Simulation summary

Ba2AgZn3Sn4 (P-4m2) / GAM / D(E) averaged from about 0.4 eV below to about 0.4 eV above E_F: 0.336 states/eV per atom
(110)-oriented tetragonal Mo₂WTa₃ surface (P4/mmm, #123), thickness t = 6.8 Å / r2SCAN meta-GGA / E_surf: 3.06 J m-2